Computed values

At the rev-vdW-DF2 level, the band of the umbrella of CH3 bonded to N (4 modes per cell) at the reacting site before the step O-Hf(C5H5)(NMe2)2* → O-HfH(C5H5)(NMe2)* + MeN=CH2 (earlier: HfCp(NMe2)3 binds at O-H and loses NMe2 as HNMe2) on SiO2(101) (α-cristobalite, 4.9 single silanols/nm²) (1.6 nm² cell) (remark: such values missed their lab check in r2SCAN+rVV10) shows a harmonic wavenumber (intensity-weighted mean) of 1405 cm-1.
According to PBEsol, the band of the scissor of PH2 bonded to Si (one mode per cell) at the reacting site after the step PH3(g) → PH2* + H* (at two bonded surface atoms (bare Si and bare Si)) on otherwise hydrogen-covered silicon (110) face (1.3 nm² cell) (remark: the product may have lower forms) has a harmonic wavenumber of 1017 cm-1.